Simulation summary

[r2SCAN+rVV10] (001) InBiSe2 surface (space group C2/m), terminated by half a plane of In over Se: tensile surface stress averaged over directions = -0.6 N/m
[r²SCAN] L12 NiPt3 (space group Pm-3m), (110) surface, ending in half a plane of NiPt over 2 Pt: tensile surface stress averaged over directions = 2.6 N/m
[r²SCAN] SnMo6Se8 (space group R-3), (10-11) surface, ending in half a plane of Sn over Se: tensile surface stress averaged over directions = 0.4 N/m
[r2SCAN+rVV10] beta-SeO2 (space group Pmc21), (100) surface, ending in half a plane of SeO over O: tensile surface stress averaged over directions = -0.4 N/m